First-principles data

[HSE06] orthorhombic Sr₂Cu₃O₅ (strontium copper oxide) [Cmmm, orthorhombic], +2% equibiaxial strain in (010): density of states within about 0.2 eV of the Fermi level = 0.256 states/eV per atom, energy relative to the unstrained cell = 4.502 meV/atom, mean in-plane stress, positive in tension = 2.787 GPa
[SCAN+rVV10] monoclinic SnReS₂Se₂ [Pm, monoclinic], P = 4 GPa: density of states within about 0.2 eV of the Fermi level = 0.572 states/eV per atom
[PBEsol] tetragonal YFeB (yttrium iron boride) [P4/nmm, tetragonal], +2% equibiaxial strain in (001): density of states within about 0.2 eV of the Fermi level = 1.086 states/eV per atom, energy relative to the unstrained cell = 5.126 meV/atom
[LDA] rhombohedral Co-Cu compound CoCu₆ [R3̄m, rhombohedral]: density of states within about 0.2 eV of the Fermi level = 0.527 states/eV per atom, spin polarisation near the Fermi level = -35.07 %, largest spin moment on one atom = 1.415 μB
[r2SCAN] trigonal NbTaInC (niobium tantalum indium carbide) [P3̄m1, trigonal], at the lattice parameters of NbVInC: density of states within about 0.2 eV of the Fermi level = 0.376 states/eV per atom, shear modulus (Hill average) = 129.1 GPa, Young's modulus (Hill average) = 329.3 GPa, elastic constant C11 = 386.4 GPa, elastic constant C12 = 131.9 GPa, elastic constant C13 = 194.8 GPa
[PBEsol+SOC] tetragonal U-Ru-In compound URuIn₅ [P4/mmm, tetragonal] (remark: not the ground state): density of states within about 0.2 eV of the Fermi level = 1.025 states/eV per atom, largest spin moment on one atom = 1.759 μB, largest orbital moment on one atom, in size = 2.476 μB
[r2SCAN] Ta5In3 [Cmmm], on the lattice of Zr5In3: density of states within about 0.2 eV of the Fermi level = 0.691 states/eV per atom
[PBEsol] cubic NaTiTa₂O₆ (sodium titanium tantalum oxide) [Fm3̄m, cubic]: density of states within about 0.2 eV of the Fermi level = 0.404 states/eV per atom, spin polarisation near the Fermi level = 61.18 %, largest spin moment on one atom = 1.784 μB
[r2SCAN-L] Ti2Co4AlIr [P4/mmm]: density of states within about 0.2 eV of the Fermi level = 0.643 states/eV per atom
[PBEsol] tetragonal Nb₇Ge (niobium germanide) [I4/mmm, tetragonal], under uniaxial strain of -3% in the [110] direction: density of states within about 0.2 eV of the Fermi level = 1.103 states/eV per atom, energy relative to the unstrained cell = 5.646 meV/atom, uniaxial stress, positive in tension = -3.138 GPa
[WC] Mg3LiAg2 [P4/mmm]: density of states within about 0.2 eV of the Fermi level = 0.325 states/eV per atom
[HSE03] rhombohedral Fe₂Co₂Si (iron cobalt silicide) [R3̄m, rhombohedral]: density of states within about 0.2 eV of the Fermi level = 0.325 states/eV per atom, spin polarisation near the Fermi level = -23.05 %, largest spin moment on one atom = 2.951 μB
[LAK] tetragonal W-Ir-Pt-Ni compound W₂IrPtNi₂ [P4mm, tetragonal] (remark: doubtful): density of states within about 0.2 eV of the Fermi level = 0.848 states/eV per atom
[HSE06] tetragonal Cu₄Si (copper silicide) [I4/m, tetragonal], under uniaxial strain of +0.5% in the [110] direction: density of states within about 0.2 eV of the Fermi level = 0.178 states/eV per atom
[HSE06] cubic Pt-Zn compound PtZn₇ [Fm3̄m, cubic], +1.5% equibiaxial strain in (110): density of states within about 0.2 eV of the Fermi level = 0.193 states/eV per atom
[LDA] K2CrSe2 [Ibam] (remark: not the ground state): density of states within about 0.2 eV of the Fermi level = 0.489 states/eV per atom, spin polarisation near the Fermi level = 100 %, largest spin moment on one atom = 3.626 μB
[LDA] tetragonal Zr-Ir-Zn compound Zr₂Ir₂Zn [P4/mbm, tetragonal]: density of states within about 0.2 eV of the Fermi level = 0.808 states/eV per atom
[SOGGA11] tetragonal Ag-Al compound Ag₂Al [I4/mmm, tetragonal]: density of states within about 0.2 eV of the Fermi level = 0.243 states/eV per atom, mean Fermi velocity = 11.26 10⁵ m/s
[r2SCAN+SOC] orthorhombic Hf₂SnO (hafnium tin oxide) [Fdd2, orthorhombic], P = 8 GPa: density of states within about 0.2 eV of the Fermi level = 0.227 states/eV per atom
[MS-PBEl] cubic Cd-Y-Cu compound CdYCu₄ [F4̄3m, cubic]: density of states within about 0.2 eV of the Fermi level = 0.438 states/eV per atom
[PBEsol] rhombohedral CuCr₂SnO₆ (copper chromium tin oxide) [R3, rhombohedral]: density of states within about 0.2 eV of the Fermi level = 0.512 states/eV per atom, spin polarisation near the Fermi level = 100 %, largest spin moment on one atom = 2.719 μB
[LDA] orthorhombic Co-Pd compound Co₃Pd [Pmmn, orthorhombic]: density of states within about 0.2 eV of the Fermi level = 0.799 states/eV per atom, spin polarisation near the Fermi level = -60.45 %, largest spin moment on one atom = 1.752 μB
[PBEsol] orthorhombic Mn-Co-Pd compound MnCo₃Pd [Imm2, orthorhombic], ε_biax = -3.6% in the (010) plane, all other strains zero (remark: doubtful): density of states within about 0.2 eV of the Fermi level = 1.283 states/eV per atom, spin polarisation near the Fermi level = -16.81 %, largest spin moment on one atom = 1.327 μB, energy relative to the unstrained cell = 48.58 meV/atom, mean in-plane stress, positive in tension = -21.25 GPa
[LDA] cubic CaFe₃O₄ (calcium iron oxide) [Pm3̄m, cubic], FM configuration: density of states within about 0.2 eV of the Fermi level = 0.698 states/eV per atom, spin polarisation near the Fermi level = -89.64 %, largest spin moment on one atom = 3.380 μB